[transition-state theory on r2SCAN+rVV10 (no better than guessing on published processes)] Si(100)-(2×1):Cl with one Cl per dimer atom versus amorphous SiO2 with 4.1 OH nm⁻², initial uptake of bis(ethylbenzene)molybdenum with no inhibitor, p_precursor = 10 Pa (remark: this method missed its lab check on sticking probabilities; first steps on ideal surfaces, not a film's selectivity; one patch of a glass that a learned potential made; the limits are for a further step that takes 1 s or no time; the slab has a lower form; this approach missed its lab check on selectivity; uptake on Cl-terminated Si is rough; uptake on SiO2 is rough): lower limit of log10 of the uptake rate on Cl-terminated Si over that on SiO2 (150 °C) = -16.4, lower limit of log10 of the uptake rate on Cl-terminated Si over that on SiO2 (250 °C) = -13.5, lower limit of log10 of the uptake rate on Cl-terminated Si over that on SiO2 (350 °C) = -11.5, upper limit of log10 of the uptake rate on Cl-terminated Si over that on SiO2 (150 °C) = -14.9, upper limit of log10 of the uptake rate on Cl-terminated Si over that on SiO2 (250 °C) = -9.7, upper limit of log10 of the uptake rate on Cl-terminated Si over that on SiO2 (350 °C) = -6.1